Simulation summary

[ωB97M-V//r2SCAN+rVV10] amorphous SiO2 with 4.1 OH per nm², reaction O-H* + Ru(EtCp)(dmpd) → O-Ru(EtCp)* + Hdmpd (Ru(EtCp)(dmpd) = (2,4-dimethylpentadienyl)(ethylcyclopentadienyl)ruthenium), 1.45 nm² cell (remark: not checked against measurements; one patch of a glass that a learned potential made; the slab has a lower form): reaction energy from the separated reactants to the adsorbed products = -1.01 eV, reaction energy from the separated reactants to the separated products = 0.68 eV, energy of the separated products relative to the separated reactants, with surface annealing = 0.59 eV, gaseous product desorption energy = 1.69 eV
[RPBE//rev-vdW-DF2] *PH3 → *PH2 + *H on RuAl(100) (Al-terminated) (remark: not checked against measurements): reaction energy with each species adsorbed separately = -0.75 eV
[rev-vdW-DF2//r2SCAN+rVV10] wurtzite-type CoO(0001) surface with a bridging OH coverage of 5.7 nm⁻² (model of the native oxide of Co), reaction O-H* + Ru(EtCp)2 → O-Ru(EtCp)* + EtCpH (Ru(EtCp)2 = bis(ethylcyclopentadienyl)ruthenium), 1.40 nm² supercell (remark: not checked against measurements; this method nearly closes the oxide's gap): reaction energy from the separated reactants to the adsorbed products = 0.21 eV, reaction energy from the separated reactants to the separated products = 0.97 eV, gaseous product desorption energy = 0.76 eV
[optB88-vdW//rev-vdW-DF2] reaction chain-C6* → 2 CCC* on Al/Sc-terminated Al3Sc(111), chain-C6: a chain of bare carbon atoms (remark: not checked against measurements): reaction energy with each species adsorbed separately = -0.27 eV
[optB88-vdW//rev-vdW-DF2] the reaction SiCl2I2* → SiClI2* + Cl* on Si-terminated TiSi(210) (axes b < c < a) (remark: not checked against measurements; an adsorbate has partly split): reaction energy with each species adsorbed separately = -0.87 eV
[RPBE//rev-vdW-DF2] elementary step HN(CH3)2* → N(CH3)2* + H* on the Si-terminated (011) surface of PtSi (axes b < a < c) (remark: not checked against measurements): reaction energy with each species adsorbed separately = -0.49 eV
[r2SCAN+rVV10//rev-vdW-DF2] elementary step Mo(NH)I3* → MoI3* + NH* on the Mo/N termination of β-Mo2N(001) (remark: this method puts whole depositions too far uphill; the program warned about an electronic state): reaction energy with each species adsorbed separately = 0.44 eV
[rev-vdW-DF2 on r2SCAN+rVV10 geometries] vitreous ZrO2, reaction Zr-O + H2 → Zr-H + H-O of one molecule with one Zr-O bond, at a typical 2.13 Å bond making Zr–O–Zr angles of 110° and 143°, target Zr bonded to 6 O, leaving O to 3 Zr (remark: the same calculation in r2SCAN+rVV10 missed its lab check on reaction energies; a learned potential made the glass; other bonds change too; the search is unsure in glasses with a metal; the attacked bond doesn't fully break): reaction energy relative to the gas-phase molecule and the pristine glass (negative = exothermic) = 1.60 eV
[rev-vdW-DF2//r2SCAN+rVV10] a-MoO3 surface (4.1 OH nm⁻²) representing the native oxide of molybdenum, reaction O-H* + MoCl5 → O-MoCl4* + HCl at a full inhibitor layer of aniline (bound by aniline + OH* → C6H6N* + H2O; 2.7 per nm²), less one molecule per cell,, 1.46 nm² supercell (remark: not checked against measurements; one patch of a glass that a learned potential made; the separated products may be too high): reaction energy from the separated reactants to the separated products = -0.50 eV
[r2SCAN+rVV10//rev-vdW-DF2] elementary step Al(CH3)3* + RhCl(CO)2* → Al(CH3)3Cl* + Rh(CO)2* on Al/Rh-terminated RhAl(110) (remark: this method puts whole depositions too far uphill; a pose with a barely broken bond is lower): reaction energy with each species adsorbed separately = -0.28 eV
[r2SCAN+rVV10] otherwise clean Si(001)-2×1 with one Ge atom replacing the atom at the nearest equivalent top site not bonded to the site, reaction SiH3* → SiH2* + H* (decomposition of an adsorbed fragment; the group's H moves to a surface Si atom that is three or more bonds from its site, and its Si atom bonds to a surface Ge atom that is two bonds from its site) at the two atoms of one dimer (Si-SiH3 and Si-H), 2.36 nm² surface cell (remark: not checked against measurements): energy of the products relative to the reactants = -0.44 eV, E_rxn to the product, at the best site located = -0.91 eV
[r2SCAN+rVV10//rev-vdW-DF2] *BHN(CH3)2 → *BN(CH3)2 + *H over Mo(111) (remark: not checked against measurements): reaction energy with each species adsorbed separately = -0.16 eV
[RPBE//rev-vdW-DF2] reaction Mo((CH3)3CN)* → Mo* + (CH3)3CN* on Si-terminated tetragonal MoSi2(112) (remark: this method puts whole depositions too far uphill): reaction energy with each species adsorbed separately = 0.63 eV
[optB88-vdW//rev-vdW-DF2] Ti(C2H4)(CH3)Cl2* → Ti(CH3)Cl2* + C2H4* step on the Al-terminated (110) facet of γ-TiAl (remark: this method puts whole depositions too far uphill): reaction energy with each species adsorbed separately = 0.59 eV
[optB88-vdW//rev-vdW-DF2] Cl transfer from adsorbed SiH2Cl2 to the Si/Ti-terminated C54-TiSi2(131) surface (unit cell with a < b < c) to give SiH2Cl* and Cl* (remark: not checked against measurements): reaction energy with each species adsorbed separately = -1.16 eV
[ωB97M-V//r2SCAN+rVV10] amorphous Ta2O5 with 4.7 OH/nm², reaction C3H9Si* + H2O → C3H10OSi + H* at a full inhibitor layer of (dimethylamino)trimethylsilane (bound by SiMe3(NMe2) + H* → SiC3H9* + C2H7N; 3.9 per nm²), 1.27 nm² supercell (remark: r2SCAN+rVV10 missed its lab check on layers' densities and losses; one patch of a glass that a learned potential made; the slab has a lower form): reaction energy from the separated reactants to the adsorbed products = -0.19 eV, reaction energy from the separated reactants to the separated products = 0.81 eV, gaseous product desorption energy = 1.00 eV
[RPBE//rev-vdW-DF2] *OSiO → *SiO + *O over Ru(0001) (remark: not checked against measurements): reaction energy with each species adsorbed separately = -0.05 eV
[r2SCAN+rVV10//rev-vdW-DF2] the reaction HCl* → Cl* + H* on Si-terminated NiSi2(111) (remark: not checked against measurements): reaction energy with each species adsorbed separately = -1.62 eV
[HSE06-D3(BJ)//r2SCAN+rVV10 with a ωB97M-V cluster correction] otherwise Cl-covered Si(001)-2×1, reaction GeH2(g) → GeH2* (addition to dangling bonds; the Ge atom bridges the two sites) at the two atoms of one dimer (bare Si and bare Si), 2.36 nm² cell (remark: not checked against measurements): final-state energy referenced to the separated reactants = -3.05 eV
[rev-vdW-DF2] *MoOCl4 → *MoCl4 + *O on Mo5Si3(110) (Si-terminated) (remark: this method puts whole depositions too far uphill; a bond is so stretched that an adsorbate may be little more than its pieces): reaction energy with each species adsorbed separately = -1.01 eV
[rev-vdW-DF2] reaction Al(N(CH3)2)(hfac)* → Al(hfac)* + N(CH3)2* on Al-terminated θ-CuAl2(001), hfac: hexafluoroacetylacetonate (remark: this method puts whole depositions too far uphill): reaction energy with each species adsorbed separately = 0.92 eV
[rev-vdW-DF2//r2SCAN+rVV10] SiC (4H polytype, (0001) surface, one H bound to each top Si), reaction Si-H* + MoOCl4 → Si-Cl* + MoHOCl3, 0.98 nm² supercell (remark: not checked against measurements; on the hexagonally stacked one of this polytype's two terraces): reaction energy from the separated reactants to the adsorbed products = -0.63 eV, reaction energy from the separated reactants to the separated products = -0.29 eV, gaseous product desorption energy = 0.33 eV
[RPBE//rev-vdW-DF2] the reaction CH3NH2* → CH3* + NH2* on Ru/Si-terminated CsCl-type RuSi(110) (remark: not checked against measurements): reaction energy with each species adsorbed separately = 0.56 eV
[r2SCAN+rVV10//rev-vdW-DF2] PH2_ad → PH_ad + H_ad on RhSi(011) (MnP-type, Si-terminated, axes b < a < c) (remark: not checked against measurements): reaction energy with each species adsorbed separately = -0.15 eV
[HSE06-D3(BJ)//r2SCAN+rVV10] amorphous Si3N4 film surface with NH2 and NH site densities of 4.3 and 4.3 nm⁻², respectively, reaction N-H* + Hf(MeCp)2Me2 → N-Hf(MeCp)2Me* + CH4 (Hf(MeCp)2Me2 = dimethylbis(methylcyclopentadienyl)hafnium), 2.33 nm² supercell (remark: not checked against measurements; its edge-sharing tetrahedra may be unusually reactive; one patch of a glass that a learned potential made; the slab has a lower form): reaction energy from the separated reactants to the adsorbed products = -2.43 eV, reaction energy from the separated reactants to the separated products = -2.21 eV, gaseous product desorption energy = 0.22 eV
[optB88-vdW//rev-vdW-DF2] CH3CH(CH3)CH3(ads) → CH3CH(CH2)CH3(ads) + H(ads) on IrAl(110) with mixed Al/Ir termination (remark: not checked against measurements): reaction energy with each species adsorbed separately = 0.15 eV
[HSE06-D3(BJ)//r2SCAN+rVV10] clean InN(11-20), reaction Mg(C5H5)2(g) → MgC5H5* + C5H5* (dissociative adsorption; MgC5H5 goes to the N atom and C5H5 to the In atom) at two bonded surface atoms (bare In and bare N), 1.40 nm² cell (remark: not checked against measurements): ΔE_rxn from the separated reactants to the product, at the most favourable site found = -1.80 eV
[rev-vdW-DF2//r2SCAN+rVV10] clean Ge(100)-p(2×2) with buckled dimers, etch step (*Ge)2(*GeBr)GeBr → (*Ge)2GeBr2 + *Ge (Br moving from its neighbour; once the site has reacted with 1 Br2), 1.28 nm² surface cell (remark: not checked against measurements; other bonds change too; the product isn't quite the equation's): reaction energy = 0.24 eV
[RPBE//r2SCAN+rVV10] GaN(0001), with three Cl for every four top Ga atoms, etch step *GaCl2 + *N + HF(g) + H2O(g) → *GaCl2-F + *N-H + H2O(g) (HF splitting its H-F bond over GaCl2 and N, with H2O as the proton's relay), 1.05 nm² surface cell (remark: not checked against measurements; other bonds change too; the polar slab has an unscreened field; the product isn't quite the equation's): reaction energy from the separated reactants to the separated products = 1.20 eV, reaction energy before product desorption, relative to the separated reactants = 1.05 eV, energy change on desorption of the gaseous product = 0.16 eV
[r2SCAN+rVV10//rev-vdW-DF2] *SiHOH → *SiOH + *H over W(110) (remark: not checked against measurements): reaction energy with each species adsorbed separately = -0.48 eV
[optB88-vdW//rev-vdW-DF2] dissociation of SiIOCH(CH2N(CH3)2)(CH3)* into dmap* and SiI* on the Ni-terminated δ-Ni2Si(100) surface (axes b < a < c), dmap: 1-dimethylamino-2-propoxide (remark: not checked against measurements; a bond is so stretched that an adsorbate may be little more than its pieces): reaction energy with each species adsorbed separately = 0.35 eV
[optB88-vdW//rev-vdW-DF2] *C2H4 → *CH2CH + *H over Co(0001) (remark: not checked against measurements): reaction energy with each species adsorbed separately = 0.08 eV